First-principles data

Formula  Space group  System  Method  Result
cubic boron monoarsenide  -  -0.8% uniaxial strain along [110]  GFN1-xTB (tight binding)  strain energy Es 0.835 meV per atom; uniaxial stress (tension positive) -2.583 GPa
ZrO2  Pca21  +1% biaxial strain in the (010) plane  rigid-ion Morse (force field)  strain energy Es 3.691 meV per atom; average in-plane stress (tensile positive) 5.075 GPa